optB88-vdW//rev-vdW-DF2 predicts that CH3CHCH* → CH3CCH* + H* on the Mo/N-terminated β-Mo2N(001) surface (remark: the same calculation in rev-vdW-DF2 missed its lab check) has a reaction barrier measured from the adsorbed reactant of 0.33 eV. r2SCAN gives Ge incorporated on the Se sublattice (Ge(Se)) in zinc-blende ZnSe in F-43m, no. 216 a Bader charge on Ge for defect charge state q = +2 of 0.37 e and a Bader charge on Ge for defect charge state q = -2 of -0.53 e.